{"formula": "NbMoSe₄", "sg": "P-6m2, #187", "case": "Cl atom occupying a Se lattice site (next to 3 Nb), dopant: Cl, 6.25%", "xc": "vdW-DF-cx", "density of states within about 0.4 eV of the Fermi energy [states/eV per atom]": 0.300}
{"formula": "Ta₄N₅", "sg": "I4/m, #87", "case": "O atom occupying a N lattice site (5-fold site), substitution level 1/20", "xc": "DFT-PBEsol", "density of states within about 0.4 eV of the Fermi energy [states/eV per atom]": 0.209}
{"formula": "body-centered tetragonal In", "case": "substitutional Cd impurity, substitution level 1/27", "xc": "DFT (LDA)", "density of states within about 0.4 eV of the Fermi energy [states/eV per atom]": 0.443}
{"formula": "WTaS₃Te", "sg": "P3m1, #156", "xc": "optB88-vdW", "remark": "doubtful", "density of states within about 0.4 eV of the Fermi energy [states/eV per atom]": 0.389}
{"formula": "delta-WN", "sg": "P-6m2, #187", "xc": "RPBE", "density of states within about 0.4 eV of the Fermi energy [states/eV per atom]": 0.503}
{"formula": "Te3MoO12", "sg": "P4/mmm", "xc": "SCAN", "remark": "doubtful", "density of states within about 0.4 eV of the Fermi energy [states/eV per atom]": 0.072}
{"formula": "MoAl₇", "sg": "Pm-3, #200", "case": "neutral C at an interstitial site, 32 atoms per supercell", "xc": "DFT-PBEsol", "density of states within about 0.4 eV of the Fermi energy [states/eV per atom]": 0.258}
{"formula": "Al₅Cu₃", "sg": "Pmm2, #25", "xc": "DFT-PBE", "density of states within about 0.4 eV of the Fermi energy [states/eV per atom]": 0.334}
{"formula": "Ta₃Br₈", "sg": "P-3m1, #164", "xc": "PBE+D3(BJ)", "remark": "doubtful", "density of states within about 0.4 eV of the Fermi energy [states/eV per atom]": 0.248}
{"formula": "GeSi₄C", "sg": "P3m1, #156", "case": "Al atom occupying a Ge lattice site, substitution level 1/4", "xc": "RPBE", "density of states within about 0.4 eV of the Fermi energy [states/eV per atom]": 0.126}
{"formula": "Pt₄TiZr₃Si₄", "sg": "Pm, #6", "case": "neutral antisite Ti on the Zr sublattice (next to 6 Pt, 5 Si, 2 Ti and 2 Zr), 24 atoms per supercell", "xc": "DFT-PBEsol", "density of states within about 0.4 eV of the Fermi energy [states/eV per atom]": 0.362}
{"formula": "B2 GaRu", "sg": "Pm-3m, #221", "case": "neutral Ga vacancy, 32 atoms per supercell", "xc": "DFT-r2SCAN", "density of states within about 0.4 eV of the Fermi energy [states/eV per atom]": 0.884}
{"formula": "ZnCdPF", "sg": "P-6m2, #187", "case": "Se atom occupying a P lattice site, substitution level 1/8", "xc": "DFT-PBE", "density of states within about 0.4 eV of the Fermi energy [states/eV per atom]": 0.046}
{"formula": "C15b Laves phase SnCu₄Mg", "xc": "MS2", "density of states within about 0.4 eV of the Fermi energy [states/eV per atom]": 0.193}
{"formula": "ZrRuP", "sg": "Pnma", "xc": "rev-vdW-DF2", "density of states within about 0.4 eV of the Fermi energy [states/eV per atom]": 0.552}
{"formula": "Ta₄GeC₃", "sg": "P-43m, #215", "xc": "DFT-r2SCAN", "density of states within about 0.4 eV of the Fermi energy [states/eV per atom]": 0.390}